First-principles data

AgPN2 in I-42d; DFT-r2SCAN; B_0 198 GPa
Cs5K3BaTi2O9 in P-1; DFT-r2SCAN; formation enthalpy -2.25 eV atom⁻¹
BaSnGe3O9 in P-6c2; DFT-HSE06; calculated minimum vertical gap between the valence and conduction bands 4.95 eV; calculated band gap in the presence of spin-orbit coupling 4.83 eV
Ir3Be2Al in P-3m1; DFT-r2SCAN; net spin moment 0.00 μ_B/atom